DFT results

According to r²SCAN shifted to the HSE06 gap, O5 P1 Te1 Tl1 (space group P-1, no. 2) has an index of refraction at 589 nm for light polarized 19° from the c-axis of 1.85, a refractive index at 589 nm in a direction 19° from the a axis of 1.96 and a principal refractive index at 589 nm (46° from b) of 2.00.
According to DFT-r2SCAN, Al3 Ge1 Ir1 Sn1 Y3 (space group P-6, no. 174) has an Im ε_inter at ħω = 3 eV of 17 and an Im ε_inter at ħω = 5 eV of 8.9.